Simulation summary

1. Mg3Be12Sc2N12 in P-31m: r²SCAN net magnetic moment μ 0.00 Bohr magnetons per atom
2. Ni3Cu2Al4Ge2 in P-3m1: r²SCAN net magnetic moment μ 0.00 Bohr magnetons per atom